First-principles data

With PBEsol, we obtain for a (110)-oriented surface of Fe-Co-Ga compound FeCo3Ga2 (space group P4/mmm, no. 123) (film thickness 6.0 Å) a surface energy of 2.03 J/m2.

Calculations on a (10-10)-oriented surface of Sc2TeSe (space group R-3m, no. 166) (film thickness 11.4 Å) with HISS (remark: doubtful: it includes the strain energy of another functional's geometry) yield a surface energy of 0.82 J/m2.

With PBEsol, we obtain for a (010)-oriented surface of iridium sulfide (Ir2S3) (space group Pbcn, no. 60) (film thickness 6.0 Å) a surface energy of 1.43 J/m2.

With PBEsol, we obtain for the (11-20) surface of MnNiSn (space group P63/mmc) (4.3 Å film) a surface energy of 1.30 J/m2.

With SevenNet-l3i5 (machine-learned potential), we obtain for a (100)-oriented surface of FeSO4 (space group Pmn2_1, no. 31) (film thickness 8.9 Å) (remark: not the ground state) a surface energy of 0.30 J/m2.

With SevenNet-0 (machine-learned potential), we obtain for the (110) surface of Fe8Co (space group I4/mmm) (11.9 Å film) a surface energy of 1.61 J/m2.

Calculations on a (110)-oriented surface of Ca-Nb-Rh compound CaNbRh2 (space group P4/mmm, no. 123) (film thickness 6.7 Å) with HSE06 (remark: doubtful: it includes the strain energy of another functional's geometry) yield a surface energy of 1.42 J/m2.

Calculations on a (10-10)-oriented surface of Au-Ag-Al compound Au3Ag3Al2 (space group P-62m, no. 189) (film thickness 12.5 Å) with EAM (force field) yield a surface energy of 1.00 J/m2.